Simulation summary

r2SCAN meta-GGA predicts that an O atom (bonded to 1 In and 2 Ga at 1.85 to 2.22 Å) in amorphous indium gallium oxide with an atomic In:Ga ratio of 1:2 (quenched sample no. 3, free of defects) (remark: such values missed their lab check; a learned potential made the glass) has a nuclear quadrupole coupling constant C_Q of ¹⁷O of 4.47 MHz and an EFG tensor asymmetry of 0.41.

HSE06 on r2SCAN geometries gives an O atom (bonded to 1 Ga and 2 Zn; 3.04 Å from the defect) at an O vacancy holding one H (charge -1; as H on metal; the missing O was bonded to 2 Ga and 1 Zn; nearest metals Zn at 1.7 Å, Ga at 1.7 Å, Ga at 2.1 Å, Zn at 3.4 Å and Ga at 3.5 Å) in amorphous gallium zinc oxide with an atomic Ga:Zn ratio of 1:1 (remark: such values missed their lab check; a learned potential made the glass; metals trap two of the electrons) a nuclear quadrupole coupling constant C_Q of ¹⁷O of 4.00 MHz.

HSE06 on r2SCAN geometries gives an O atom (bonded to 2 Ga; to 3 Ga without the defect; 1.44 Å from the defect) at interstitial H (charge +1; as a hydroxyl; nearest metals Ga at 2.3 Å, Ga at 2.6 Å, Ga at 2.8 Å, Ga at 2.8 Å and Ga at 2.8 Å) in amorphous indium gallium oxide with an atomic In:Ga ratio of 1:5 (remark: such values missed their lab check; a learned potential made the glass; the sign means little, as η is near 1) a nuclear quadrupole coupling constant C_Q of ¹⁷O of 5.46 MHz.

HSE06 on r2SCAN geometries predicts that an O atom (bonded to 4 In at 2.08 to 2.39 Å) in amorphous multicomponent oxide with In, Ga and Zn cations in a mole ratio of 4:1:1 (quenched sample no. 6, free of defects) (remark: such values missed their lab check; a learned potential made the glass; the sign means little, as η is near 1) has a nuclear quadrupole coupling constant C_Q of ¹⁷O of -3.33 MHz.

r2SCAN meta-GGA gives an O atom (bonded to 3 Ga; 3.60 Å from the defect) at an O vacancy holding two H (charge 0; as two H on metals; the missing O was bonded to 3 Ga; nearest metals Ga at 1.7 Å, Ga at 1.9 Å, Ga at 2.0 Å, Ga at 3.2 Å and Zn at 3.2 Å) in amorphous gallium zinc oxide with an atomic Ga:Zn ratio of 5:1 (remark: such values missed their lab check; a learned potential made the glass; includes a lasting rearrangement of the glass) a nuclear quadrupole coupling constant C_Q of ¹⁷O of 5.47 MHz and an EFG tensor asymmetry of 0.44.

LAK on r2SCAN geometries predicts that an O atom (bonded to 2 In and 2 Zn; 2.71 Å from the defect) at interstitial H (charge -1; as H on metal; nearest metals Zn at 1.7 Å, Zn at 1.8 Å, Zn at 1.9 Å, Zn at 2.4 Å and Ga at 3.1 Å) in amorphous multicomponent oxide with In, Ga and Zn cations in a mole ratio of 1:3:6 (remark: such values missed their lab check; a learned potential made the glass; usually not the lowest form at this charge; includes a lasting rearrangement of the glass) has a nuclear quadrupole coupling constant C_Q of ¹⁷O of -3.02 MHz.

LAK on r2SCAN geometries predicts that an O atom (bonded to 1 In and 2 Ga; 2.65 Å from the defect) at interstitial H (charge -1; as H on metal; nearest metals Ga at 1.8 Å, In at 1.9 Å, Ga at 2.8 Å, Ga at 3.0 Å and Zn at 3.2 Å) in amorphous multicomponent oxide with In, Ga and Zn cations in a mole ratio of 1:4:1 (remark: such values missed their lab check; a learned potential made the glass; usually not the lowest form at this charge) has a nuclear quadrupole coupling constant C_Q of ¹⁷O of 5.67 MHz.

LAK on r2SCAN geometries gives an O atom (bonded to 3 In; 3.07 Å from the defect) at interstitial H (charge +1; as a hydroxyl; nearest metals In at 2.5 Å, In at 2.5 Å, In at 2.6 Å, In at 2.9 Å and Ga at 3.0 Å) in amorphous indium gallium oxide with an atomic In:Ga ratio of 2:1 (remark: such values missed their lab check; a learned potential made the glass) a nuclear quadrupole coupling constant C_Q of ¹⁷O of 2.56 MHz.

LAK on r2SCAN geometries gives an O atom (bonded to 2 In and 2 Zn; to 1 In and 3 Zn without the defect; 3.03 Å from the defect) at an O vacancy with one H 3.9 Å away (charge -1; as H on metal; the missing O was bonded to 1 In and 3 Zn; the metals nearest to the vacant site are In at 1.7 Å, Zn at 1.8 Å, In at 2.4 Å, In at 2.5 Å and Zn at 3.2 Å) in amorphous indium zinc oxide with an atomic In:Zn ratio of 1:2 (remark: such values missed their lab check; a learned potential made the glass; it may ionize in a larger cell; metals trap two of the electrons, and in HSE06 such forms are almost never as stable as charge +1; includes a lasting rearrangement of the glass) a nuclear quadrupole coupling constant C_Q of ¹⁷O of 2.69 MHz.

r2SCAN meta-GGA gives an O atom (bonded to 3 In and 1 Ga at 1.81 to 2.62 Å) in amorphous indium gallium oxide with an atomic In:Ga ratio of 3:1 (quenched sample no. 5, free of defects) (remark: such values missed their lab check; a learned potential made the glass; the sign means little, as η is near 1) a nuclear quadrupole coupling constant C_Q of ¹⁷O of 2.75 MHz and an EFG tensor asymmetry of 0.99.

HSE06 on r2SCAN geometries predicts that an O atom (bonded to 2 In and 2 Zn at 1.95 to 2.15 Å) in amorphous In-Zn oxide (In:Zn = 2:1) (defect-free, quenched sample 7) (remark: such values missed their lab check; a learned potential made the glass) has a nuclear quadrupole coupling constant C_Q of ¹⁷O of 1.87 MHz.

r2SCAN meta-GGA gives an O atom (bonded to 1 Ga and 2 Zn; 2.95 Å from the defect) at an O vacancy holding two H (charge +2; as one H on metal and a hydroxyl; the missing O was bonded to 4 Zn; nearest metals Zn at 1.9 Å, Zn at 2.0 Å, Zn at 2.4 Å, Zn at 2.7 Å and Zn at 3.5 Å) in amorphous gallium zinc oxide with an atomic Ga:Zn ratio of 1:5 (remark: such values missed their lab check; a learned potential made the glass) a nuclear quadrupole coupling constant C_Q of ¹⁷O of 5.64 MHz and an EFG tensor asymmetry of 0.35.

LAK on r2SCAN geometries predicts that an O atom (bonded to 3 In and 1 Zn; 3.18 Å from the defect) at an O vacancy holding one H (charge -1; as H on metal; the missing O was bonded to 2 In and 1 Ga; nearest metals Ga at 2.0 Å, In at 2.4 Å, In at 2.4 Å, Zn at 3.1 Å and Ga at 3.1 Å) in amorphous multicomponent oxide with In, Ga and Zn cations in a mole ratio of 2:1:3 (remark: such values missed their lab check; a learned potential made the glass; it may ionize in a larger cell; metals trap two of the electrons, and in HSE06 such forms are almost never as stable as charge +1; includes a lasting rearrangement of the glass) has a nuclear quadrupole coupling constant C_Q of ¹⁷O of -1.98 MHz.

HSE06 on r2SCAN geometries predicts that an O atom (of a hydroxyl; neighbours Ga at 2.02 Å (which has 5 O), In at 2.17 Å (6 O), In at 2.21 Å (6 O); H at 0.994 Å; 0.99 Å from the defect) at interstitial H (charge +1; as a hydroxyl; nearest metals Ga at 2.4 Å, Ga at 2.6 Å, Ga at 2.6 Å, In at 2.6 Å and In at 2.9 Å) in amorphous multicomponent oxide with In, Ga and Zn cations in a mole ratio of 3:2:1 (remark: such values missed their lab check; a learned potential made the glass) has a nuclear quadrupole coupling constant C_Q of ¹⁷O of -4.58 MHz and an EFG tensor asymmetry of 0.57.

HSE06 on r2SCAN geometries predicts that an O atom (bonded to 4 In; 2.70 Å from the defect) at interstitial H (charge -1; as H on metal; nearest metals In at 1.8 Å, In at 2.2 Å, In at 2.8 Å, In at 3.0 Å and In at 3.3 Å) in amorphous In-Zn oxide (In:Zn = 5:1) (remark: such values missed their lab check; a learned potential made the glass; the structure isn't a minimum in HSE06; usually not the lowest form at this charge) has a nuclear quadrupole coupling constant C_Q of ¹⁷O of 1.85 MHz.

LAK on r2SCAN geometries gives an O atom (bonded to 2 In and 1 Zn; 3.71 Å from the defect) at an O vacancy with one H 3.4 Å away (charge -1; as H on metal; the missing O was bonded to 4 Zn; the metals nearest to the vacant site are In at 1.8 Å, Zn at 1.9 Å, Zn at 1.9 Å, Zn at 2.7 Å and Zn at 3.1 Å) in amorphous indium zinc oxide with an atomic In:Zn ratio of 1:3 (remark: such values missed their lab check; a learned potential made the glass; it may ionize in a larger cell; metals trap two of the electrons, and in HSE06 such forms are almost never as stable as charge +1; the sign means little, as η is near 1) a nuclear quadrupole coupling constant C_Q of ¹⁷O of -2.99 MHz.

r2SCAN meta-GGA predicts that an O atom (bonded to 2 In and 1 Zn; 3.27 Å from the defect) at interstitial H (charge -1; as a hydroxyl; nearest metals Zn at 2.4 Å, Zn at 2.4 Å, In at 2.6 Å, In at 2.7 Å and Ga at 3.1 Å) in amorphous multicomponent oxide with In, Ga and Zn cations in a mole ratio of 5:1:6 (remark: such values missed their lab check; a learned potential made the glass; it may ionize in a larger cell; metals trap two of the electrons, and in HSE06 such forms are almost never as stable as charge +1; the sign means little, as η is near 1) has a nuclear quadrupole coupling constant C_Q of ¹⁷O of 3.76 MHz and an EFG tensor asymmetry of 0.95.

HSE06 on r2SCAN geometries gives an O atom (bonded to 1 Ga and 3 Zn; 2.93 Å from the defect) at an O vacancy (charge +2; the missing O was bonded to 2 Ga and 2 Zn; nearest metals Zn at 2.1 Å, Ga at 2.2 Å, Ga at 2.5 Å, Zn at 2.6 Å and Zn at 3.1 Å) in amorphous gallium zinc oxide with an atomic Ga:Zn ratio of 1:2 (remark: such values missed their lab check; a learned potential made the glass; includes a lasting rearrangement of the glass) a nuclear quadrupole coupling constant C_Q of ¹⁷O of -3.00 MHz.

LAK on r2SCAN geometries predicts that an O atom (bonded to 1 Ga and 2 Zn; to 1 Ga and 3 Zn without the defect; 2.46 Å from the defect) at an O vacancy (charge 0; the missing O was bonded to 2 In and 2 Zn; nearest metals In at 1.9 Å, In at 1.9 Å, Zn at 2.2 Å, Zn at 2.3 Å and Ga at 3.4 Å) in amorphous InGaZnO4 quenched at 3 K/ps (remark: such values missed their lab check; a learned potential made the glass) has a nuclear quadrupole coupling constant C_Q of ¹⁷O of 5.02 MHz.

HSE06 on r2SCAN geometries predicts that an O atom (bonded to 3 In and 1 Zn; 3.88 Å from the defect) at interstitial H (charge -1; as a hydroxyl; nearest metals Zn at 2.5 Å, Zn at 2.5 Å, Zn at 2.6 Å, Zn at 2.7 Å and In at 2.9 Å) in amorphous indium zinc oxide with an atomic In:Zn ratio of 1:5 (remark: such values missed their lab check; a learned potential made the glass; it may ionize in a larger cell; metals trap two of the electrons, and in HSE06 such forms are almost never as stable as charge +1; includes a lasting rearrangement of the glass; the sign means little, as η is near 1) has a nuclear quadrupole coupling constant C_Q of ¹⁷O of 2.73 MHz.

r2SCAN meta-GGA gives an O atom (bonded to 2 In, 1 Ga and 1 Zn; 3.78 Å from the defect) at interstitial H (charge -1; as H on metal; nearest metals Zn at 1.7 Å, In at 1.9 Å, In at 2.2 Å, In at 2.8 Å and In at 3.2 Å) in amorphous In-Ga-Zn oxide (In:Ga:Zn = 3:1:2) (remark: such values missed their lab check; a learned potential made the glass; usually not the lowest form at this charge) a nuclear quadrupole coupling constant C_Q of ¹⁷O of 1.53 MHz and an EFG tensor asymmetry of 0.84.

LAK on r2SCAN geometries predicts that an O atom (bonded to 2 Ga and 2 Zn; 2.89 Å from the defect) at interstitial H (charge +1; as a hydroxyl; nearest metals Zn at 2.4 Å, Ga at 2.5 Å, In at 2.7 Å, Zn at 2.8 Å and Zn at 2.9 Å) in amorphous multicomponent oxide with In, Ga and Zn cations in a mole ratio of 1:2:1 (remark: such values missed their lab check; a learned potential made the glass) has a nuclear quadrupole coupling constant C_Q of ¹⁷O of 2.96 MHz.

LAK on r2SCAN geometries predicts that an O atom (bonded to 3 Ga; 2.76 Å from the defect) at interstitial H (charge -1; as H on metal; nearest metals In at 1.8 Å, In at 2.1 Å, Ga at 2.7 Å, In at 3.2 Å and Ga at 3.4 Å) in amorphous indium gallium oxide with an atomic In:Ga ratio of 1:1 (remark: such values missed their lab check; a learned potential made the glass; usually not the lowest form at this charge; includes a lasting rearrangement of the glass) has a nuclear quadrupole coupling constant C_Q of ¹⁷O of 5.70 MHz.

LAK on r2SCAN geometries predicts that an O atom (bonded to 2 In and 1 Ga; to 2 In, 1 Ga and 1 Zn without the defect; 3.36 Å from the defect) at an O vacancy with one H 4.8 Å away (charge -1; as H on metal; the missing O was bonded to 1 In and 2 Zn; the metals nearest to the vacant site are In at 1.4 Å, Zn at 2.0 Å, Zn at 2.5 Å, Zn at 3.1 Å and Zn at 3.3 Å) in amorphous multicomponent oxide with In, Ga and Zn cations in a mole ratio of 1:1:2 (remark: such values missed their lab check; a learned potential made the glass; metals trap two of the electrons, and in HSE06 such forms are almost never as stable as charge +1) has a nuclear quadrupole coupling constant C_Q of ¹⁷O of 3.97 MHz.